Compound	Symmetry	Functional	K0 [GPa]
Co2In intermetallic	C2/m, monoclinic	MACE-MPA-0 (machine-learned potential)	119
LaAg3O4 (lanthanum silver oxide)	Pm-3n, cubic	SevenNet-0 (machine-learned potential)	116
Cs2LiCoF6 (cesium lithium cobalt fluoride)	P-3m1, trigonal	SevenNet-l3i5 (machine-learned potential)	23
TaWV2C4 (tantalum tungsten vanadium carbide)	C2/m, monoclinic	DFT (PBEsol)	336